formula; symmetry; functional; result
Ti6Hg2O3; P-3m1; r2SCAN, for its lowest face; "surface formation energy per unit area 0.67 J/m²; WF 4.65 eV"
ZnAl; R-3m; DFT (r2SCAN); "crystal density 5.02 g/cm^3; energy of cohesion 2.50 eV per atom; DOS at E_F 0.285 per eV per atom"